First-principles data

NaAuPbSe₂ (P2/c, no. 13) was studied in r2SCAN, where its lowest q = 0 optical phonon frequency ν_opt (minus sign if imaginary) equals 38.73 cm⁻¹, its mean electronic dielectric constant ε_∞ equals 7.670 and its long-wavelength refractive index n_∞ averaged over polarisation directions equals 2.769.